Within r²SCAN+rVV10, a film of Chevrel-phase Mo3Te4(01-12) on c-BN(110) is found to have a shortest distance across the interface of 2.69 Å and a dipole-induced potential shift at the interface of -0.269 eV.